{"compound": "S6 Se1 Sn4 Te1", "space_group": "C2, no. 5", "system": "2/2 superlattice", "method": "r2SCAN", "formation energy [eV/atom]": -0.4}
{"compound": "Al1 Ga1 In2 N6 Sc2", "space_group": "Pmm2, no. 25", "system": "2/2 superlattice", "method": "WC", "remark": "doubtful: it includes the strain energy of another functional's geometry", "formation energy [eV/atom]": -1.0}
{"compound": "MgCdGe2As4", "space_group": "P2221", "system": "2 + 2 superlattice", "method": "MACE-MPA-0 (machine-learned potential)", "formation energy [eV/atom]": -0.2}
{"compound": "B2 Fe1 Pt1", "space_group": "Pmc2₁, no. 26", "method": "PBE", "remark": "doubtful: it includes the strain energy of another functional's geometry", "formation energy [eV/atom]": -0.1}
{"compound": "LaYSc2O6", "space_group": "P-6m2", "system": "2 + 2 superlattice", "method": "PW91", "remark": "doubtful: it includes the strain energy of another functional's geometry", "formation energy [eV/atom]": -3.6}
{"compound": "Sn2S2TeSe", "space_group": "P3m1", "system": "2 + 2 superlattice", "method": "PBE+D3(BJ)", "formation energy [eV/atom]": -0.3}
{"compound": "Br1 Cl1 Cu1 Li1", "space_group": "Pm, no. 6", "system": "1/1 superlattice", "method": "LDA", "formation energy [eV/atom]": -1.2}
{"compound": "Hf1 N2 Ti1", "space_group": "C2/m, no. 12", "method": "MACE-MPA-0 (machine-learned potential)", "formation energy [eV/atom]": -1.8}
{"compound": "alpha-WSi₂", "method": "SevenNet-0 (machine-learned potential)", "formation energy [eV/atom]": -0.4, "expt.": "formation enthalpy = -91.8 kJ/mol"}
{"compound": "A15 Ta₃Sb", "method": "SCAN", "remark": "doubtful: it includes the strain energy of another functional's geometry", "formation energy [eV/atom]": -0.2}
{"compound": "Ni3 S2", "space_group": "R32, no. 155", "method": "PBEsol", "formation energy [eV/atom]": -0.5, "expt.": "formation enthalpy = -216.3 kJ/mol (hexagonal, 298 K)"}
{"compound": "Cs1 Se3 Ta1", "space_group": "P6₃mc, no. 186", "method": "PET-OMat-S (machine-learned potential)", "formation energy [eV/atom]": -1.0}
{"compound": "Mo1 S2 Se2 W1", "space_group": "P3m1, no. 156", "system": "2/2 superlattice", "method": "AM05", "remark": "doubtful: it includes the strain energy of another functional's geometry", "formation energy [eV/atom]": -0.7}
{"compound": "SnMoNi6", "space_group": "Pmm2", "system": "1 + 1 superlattice", "method": "PBE", "remark": "doubtful: it includes the strain energy of another functional's geometry", "formation energy [eV/atom]": -0.1}
{"compound": "C2 Si1 V1", "space_group": "P6₃mc, no. 186", "method": "PET-MAD-S 1.6 (machine-learned potential)", "formation energy [eV/atom]": -0.1}
{"compound": "Ag1 K2 P1", "space_group": "Cmcm, no. 63", "method": "r2SCAN", "formation energy [eV/atom]": -0.4}
{"compound": "Co1 Cu1", "space_group": "P4/mmm, no. 123", "system": "1/1 superlattice", "method": "r2SCAN", "remark": "doubtful: it includes the strain energy of another functional's geometry", "formation energy [eV/atom]": 0.1}
{"compound": "Mg2SnSiO6", "space_group": "R3", "method": "MACE-MPA-0 (machine-learned potential)", "formation energy [eV/atom]": -2.5}
{"compound": "Au3 Br1 P1 Rb1", "space_group": "P3m1, no. 156", "method": "SevenNet-l3i5 (machine-learned potential)", "formation energy [eV/atom]": -0.4}
{"compound": "H4 Hf1 Ti1", "space_group": "P4/nmm, no. 129", "system": "2/2 superlattice", "method": "MACE-MPA-0 (machine-learned potential)", "remark": "doubtful: it relaxed to a cell whose proportions differ from the given one's by over 8%", "formation energy [eV/atom]": -0.6}
{"compound": "Be1 Co1 Fe1 Si1", "space_group": "F4̄3m, no. 216", "method": "PBEsol", "formation energy [eV/atom]": -0.6}
{"compound": "Au2CuPdIn3Sn", "space_group": "Pmm2", "system": "3 + 3 superlattice", "method": "PBEsol", "remark": "doubtful: it includes the strain energy of another functional's geometry", "formation energy [eV/atom]": -0.2}
{"compound": "Eu1 Tl2", "space_group": "P6₃/mmc, no. 194", "method": "LAK", "remark": "doubtful: it includes the strain energy of another functional's geometry", "formation energy [eV/atom]": -0.1}
{"compound": "Gd1 O3 Sc1", "space_group": "P3̄m1, no. 164", "system": "4/4 superlattice", "method": "PBE", "formation energy [eV/atom]": -3.4}